DFT results

RPBE on rescaled r2SCAN geometries predicts that a free-standing [10-10] nanowire (d = 0.61 nm) of Ru (P6_3/mmc) (10 atoms per unit cell, T = 300 K, transport along the wire axis) (remark: not checked against measurements; functionals differ widely on its moments) has a ballistic Landauer conductance of 3.82 G₀, a Sharvin conductance per unit cross section G_Sh/A of 1.01 ×10¹⁵ S/m², a ratio of ballistic conductance per cross-sectional area to that of the bulk of 0.727, an electrical conductivity normalized to the bulk value for the same constant relaxation time of 0.273 and a percentage of ballistic conductance carried by majority-spin electrons of 57 %. rev-vdW-DF2 gives H-adatom-decorated Co_W in isolated 1L 2H-WS2 (remark: such values missed their lab check) a (-/2-) level relative to the valence band maximum of 2.32 eV, a (-/2-) level's depth below the conduction band minimum of -0.45 eV and an ε(-1/-2) vs. vacuum of -3.61 eV. PBEsol + non-self-consistent spin-orbit coupling on rescaled r2SCAN geometries predicts that a suspended (110)-oriented film, 0.68 nm in thickness, of WSi2 (I4/mmm) (thickness: 3 atomic layers, top-side adsorbate: ordered N at 5.6 atoms/nm², temperature: 300 K, transport direction: [1-10]) (remark: not checked against measurements) has a ballistic conductance per unit width G/W of 5.52 G₀/nm, a Sharvin conductance per unit cross section G_Sh/A of 0.628 ×10¹⁵ S/m², a ratio of ballistic conductance per cross-sectional area to that of the bulk of 4.76, an electrical conductivity normalized to the bulk value for the same constant relaxation time of 1.94 and a ballistic conductance normalised by that of the bare film for the same transport direction of 0.845. a mean-field microkinetic model on rev-vdW-DF2 (worse than guessing on published processes) gives ABC-type thermal ALD of RuAl (A = RuCl4, B = Al(N(CH3)2)3, C = H2) on RuAl(100) with Al termination (doses: 10 Pa for 2 s then 100 Pa for 10 s then 100 Pa for 10 s, with 5 s purges) (remark: this model missed its lab check; growth from the precursor alone may be false; no growth of RuAl, with solid C favoured; that may be false, as this functional puts deposition too far uphill; not yet steady) a net Al GPC at 200 °C of 0.00 atoms/nm² and a net Ru GPC at 200 °C of 0.042 atoms/nm².